Cu₃InS₄ [I4̄2m] by DFT (r2SCAN) -> first-neighbor distance r(Cu–S) 2.26 angstrom, first-neighbor distance r(In–S) 2.48 angstrom
Ag₃PdF₆ [P2₁/c] by DFT (r2SCAN) -> Curie transition temperature 19 K, mean-field ordering temperature 24 K, Weiss constant θ 24 K, magnon bandwidth W 19 meV, spin-wave stiffness 74 meV Å², exchange stiffness coefficient 0.21 pJ/m
PdCrO₄ [Cmmm] by DFT (r2SCAN) -> volume per atom 10.0 A^3/atom
Pt6GaSi [I-42m] by DFT (r2SCAN) -> volume per atom 14.9 A^3/atom
Na₃InAs₂ [P2₁/c] by DFT (r2SCAN) -> energy above the ground-state hull 0.0 meV per atom, atomization energy per atom 2.49 eV/atom, ρ_calc 3.89 g/cm3
Nd₃MoO₇ [P2₁2₁2₁] by r²SCAN+U -> average Bader volume per Nd atom 16.5 Å^3, average Bader volume per Mo atom 9.5 Å^3, average Bader volume per O atom 14.1 Å^3
Mg2Ir3PtSn4 [P-4m2] by DFT (r2SCAN) -> mean atoms-in-molecules (AIM) charge on Mg 1.59 e, mean atoms-in-molecules (AIM) charge on Ir -1.52 e, mean atoms-in-molecules (AIM) charge on Pt -0.84 e, mean atoms-in-molecules (AIM) charge on Sn 0.56 e
CsNpTiS₄ [P1̄] by r²SCAN+rVV10 -> E_form -1.79 eV/atom
Nb₂S₉ [P1̄] by r²SCAN+rVV10 -> mean atoms-in-molecules (AIM) charge on Nb 1.70 e, mean atoms-in-molecules (AIM) charge on S -0.38 e
α-cristobalite SiO₂ [P4₁2₁2] by DFT (r2SCAN) -> energy above the ground-state hull 7 meV per atom, atomization energy per atom 6.46 eV/atom, ρ_calc 2.32 g/cm3 [measured: cohesive energy 6.377 eV per atom (α-cristobalite, 0 K), density 2.3 g/cm³ (low cristobalite, 296 K)]
La₂Rh₂In [P4/mbm] by DFT (r2SCAN) (remark: metallic, and in good metals electrons carry most of the heat) -> electronic thermal conductivity LσT at 300 K (Wiedemann–Franz) 5.5 W/(m·K), K/μ 3.27, longitudinal sound velocity 3.77 km s⁻¹, shear sound velocity 1.76 km s⁻¹, average sound velocity 1.98 km s⁻¹, Debye temperature 206 K, theoretical minimum κ_L 0.50 W/(m·K)
Y₂Cu₃AgAl₄ [P4̄m2] by DFT (r2SCAN) -> Y-4d N(E_F) per eV per Y atom 0.88, Cu-3d N(E_F) per eV per Cu atom 0.099, Ag-4d N(E_F) per eV per Ag atom 0.077, Al-3p N(E_F) per eV per Al atom 0.42